Simulation summary

## 6H-barium germanate [No. 194]
r2SCAN, of the electrons alone, at long wavelengths results
refr. index: 2.111
optical birefringence: 0.018
measured: BaGeO3 (hexagonal): refractive index 1.726 (at 589 nm, greatest principal value)

## Ca2PdTiO6 [No. 14]
r2SCAN, of the electrons alone, at long wavelengths results
refr. index: 2.965
optical birefringence: 0.258

## Pt2As3P [No. 148]
r2SCAN, of the electrons alone, at long wavelengths results
refr. index: 4.660
optical birefringence: 0.116

## Rb3LuGe3O9 [No. 20]
r2SCAN, of the electrons alone, at long wavelengths results
refr. index: 1.635
optical birefringence: 0.053

## RbAu(IO3)4 [No. 1]
r2SCAN, of the electrons alone, at long wavelengths results
refr. index: 1.962
optical birefringence: 0.315

## Ca(SCN)2 [C2/m]
r2SCAN, of the electrons alone, at long wavelengths results
refr. index: 1.846
optical birefringence: 0.545

## KZn4P3 [No. 166]
r2SCAN, of the electrons alone, at long wavelengths results
refr. index: 3.019
optical birefringence: 0.590

## ZnHfF6 [No. 225]
r2SCAN, of the electrons alone, at long wavelengths results
refr. index: 1.440
optical birefringence: 0.000

## Li2SnGeO4 [C2]
r2SCAN, of the electrons alone, at long wavelengths results
refr. index: 2.045
optical birefringence: 0.140

## CsKCl2F2 [No. 123]
r2SCAN, of the electrons alone, at long wavelengths results
refr. index: 1.600
optical birefringence: 0.411

## Na2Li4Br3Cl3 [No. 99]
r2SCAN, of the electrons alone, at long wavelengths results
refr. index: 1.679
optical birefringence: 0.016

## BaNdO(BO3) [Pm]
r2SCAN, of the electrons alone, at long wavelengths results
refr. index: 1.870
optical birefringence: 0.038

## Na2ZrF6 [P-31m]
r2SCAN, of the electrons alone, at long wavelengths results
refr. index: 1.426
optical birefringence: 0.005

## SrHgO2 [No. 166]
r2SCAN, of the electrons alone, at long wavelengths results
refr. index: 1.889
optical birefringence: 0.281

## Nd6Ti8O25 [No. 15]
r2SCAN, of the electrons alone, at long wavelengths results
refr. index: 2.320
optical birefringence: 0.012

## elpasolite cesium sodium bismuth chloride
r2SCAN, of the electrons alone, at long wavelengths results
refr. index: 1.710
optical birefringence: 0.000

## Cs2RbAlF6 [No. 225]
r2SCAN, of the electrons alone, at long wavelengths results
refr. index: 1.476
optical birefringence: 0.000

## Li4NBr [No. 166]
r2SCAN, of the electrons alone, at long wavelengths results
refr. index: 1.987
optical birefringence: 0.023

## Sr(N3)2 (strontium azide) [No. 70]
r2SCAN, of the electrons alone, at long wavelengths results
refr. index: 1.685
optical birefringence: 0.362

## KReO4 [C2/m]
r2SCAN, of the electrons alone, at long wavelengths results
refr. index: 1.615
optical birefringence: 0.025
measured: KReO4 (tetragonal, I41/a): refractive index 1.643 (at 589 nm)

## NaAgS [No. 129]
r2SCAN, of the electrons alone, at long wavelengths results
refr. index: 2.430
optical birefringence: 0.179

## scheelite samarium vanadate
PBEsol, of the electrons alone, at long wavelengths results
refr. index: 2.240
optical birefringence: 0.093

## Bi2O2(TeO3) [Aem2]
r2SCAN, of the electrons alone, at long wavelengths results
refr. index: 2.240
optical birefringence: 0.073
measured: refractive index 2.36 (smirnite, at 589 nm, middle principal value)

## La2O2Te (lanthanum oxytelluride) [No. 139]
r2SCAN, of the electrons alone, at long wavelengths results
refr. index: 2.485
optical birefringence: 0.187

## Rh2O3(II)-type alumina
r2SCAN, of the electrons alone, at long wavelengths results
refr. index: 1.784
optical birefringence: 0.003
measured: Al2O3 (phase not stated): size of the birefringence 0.008; Al2O3 (sapphire, R-3c): refractive index 1.761 (single crystal, at 775 nm)

## Sr2ClF3 [No. 164]
r2SCAN, of the electrons alone, at long wavelengths results
refr. index: 1.597
optical birefringence: 0.016

## Na2BaUOS4 [No. 44]
r2SCAN, of the electrons alone, at long wavelengths results
refr. index: 2.266
optical birefringence: 0.208

## LiSnBr3 [No. 161]
r2SCAN, of the electrons alone, at long wavelengths results
refr. index: 2.006
optical birefringence: 0.034

## KN3 [R-3m]
r2SCAN, of the electrons alone, at long wavelengths results
refr. index: 1.590
optical birefringence: 0.465
measured: KN3 (I4/mcm): size of the birefringence 0.14 (at 589 nm, approximate value)

## NaNdTi2O6 [P-1]
r2SCAN, of the electrons alone, at long wavelengths results
refr. index: 2.366
optical birefringence: 0.067

## Ca3In2N4 [No. 58]
r2SCAN, of the electrons alone, at long wavelengths results
refr. index: 2.582
optical birefringence: 0.030

## KSb2(PO4)(SO4)2 [No. 2]
r2SCAN, of the electrons alone, at long wavelengths results
refr. index: 1.737
optical birefringence: 0.128